{"compound": "Mg3RuPd2Pb3", "space_group": "P-62m", "method": "PET-OMAD-S (machine-learned potential)", "bulk modulus B_0 [GPa]": 86}
{"compound": "Ga1 Hf1 Ir2", "space_group": "No. 225", "method": "HSE03", "density of electronic states g(E) within roughly 0.2 eV on either side of the Fermi level [states/eV per atom]": 0.873, "mean Fermi velocity ⟨v_F⟩ [10⁵ m/s]": 3.246}
{"compound": "Cd1 Hg1 Te4 Zn2", "space_group": "No. 6", "method": "r2SCAN", "Debye temperature from elastic constants [K]": 183.2}
{"compound": "Al2 Co1 Cu1 Ru2 Ti2", "space_group": "No. 115", "method": "HSE06", "formation energy [eV/atom]": -0.68}
{"compound": "Cr1 Pb1 Rh2", "space_group": "No. 139", "system": "+2% biaxial strain in the (001) plane", "method": "optB88-vdW", "density of electronic states g(E) within roughly 0.4 eV on either side of the Fermi level [states/eV per atom]": 0.706, "maximum local spin moment [μB]": 3.026}
{"compound": "ZrS2 (zirconium disulfide)", "space_group": "No. 166", "method": "rev-vdW-DF2", "G_Hill [GPa]": 17.79, "polycrystalline Young's modulus (Hill) [GPa]": 45.82, "elastic stiffness constant C11 [GPa]": 131.4, "elastic stiffness constant C12 [GPa]": 27.14, "elastic stiffness constant C13 [GPa]": 10.40}
{"compound": "Al2 Ga3 P4 Sb1", "space_group": "No. 44", "method": "HSE06", "computed band gap [eV]": 1.53}
{"compound": "Cd5 Hg2 Se2 Te5", "space_group": "No. 160", "method": "r2SCAN", "ρ [g/cc]": 6.225, "average nearest-neighbour interatomic distance [Å]": 2.769, "a [Å]": 4.565, "unit-cell parameter c [Å]": 78.01, "average distance from the Hg site to its 4 nearest neighbors [Å]": 2.799}